## Ca$_3$CdO$_4$ [Cmmm], O vacancy
the study of a defect in HSE06 (with r2SCAN+rVV10's lattice and size correction) results
depth of the deepest anion vacancy level from the nearest band edge (HSE06): 2.10 eV
donor level below the CBM (HSE06): 1.63 eV

## Na$_2$NbSbO$_6$ [R$\bar{3}$], O vacancy
the study of a defect in HSE06 (with r2SCAN's lattice and size correction) results
depth of the deepest anion vacancy level from the nearest band edge (HSE06): 1.90 eV
donor level below the CBM (HSE06): 1.90 eV

## SbAsSeS2 [P21], S vacancy
the study of a defect in HSE06 (with r2SCAN+rVV10's lattice and size correction) results
depth of the deepest anion vacancy level from the nearest band edge (HSE06): 0.64 eV

## BaThS$_3$ [Cmcm], S vacancy
the study of a defect in HSE06 (on r2SCAN's structures) results
depth of the deepest anion vacancy level from the nearest band edge (HSE06): 0.32 eV

## Er$_2$S$_3$ [Pnma], S vacancy
a hydrogen-like model (on r2SCAN's band mass) results
remark: a hydrogen-like estimate; 4f levels left out
depth of the deepest anion vacancy level from the nearest band edge (HSE06): 0.08 eV
donor level below the CBM (HSE06): 0.02 eV

## BiAsS3 [P21/c], S vacancy
the study of a defect in HSE06 (with r2SCAN+rVV10's lattice and size correction) results
depth of the deepest anion vacancy level from the nearest band edge (HSE06): 0.90 eV